Simulation summary

1. Mg2CdZn3Te6 [P3m1]: MACE-MPA-0 (machine-learned potential) formation energy -0.4 eV per atom
2. Cs<sub>2</sub>Ni<sub>4</sub>Se<sub>3</sub>S [Amm2]: optB86b-vdW (remark: doubtful: it includes the strain energy of another functional's geometry) formation energy -0.6 eV per atom
3. KCsLi2S2 [P4mm]: r²SCAN formation energy -1.4 eV per atom
4. BaPt<sub>2</sub>Zn<sub>2</sub> [I4/mmm]: optPBE-vdW formation energy -0.7 eV per atom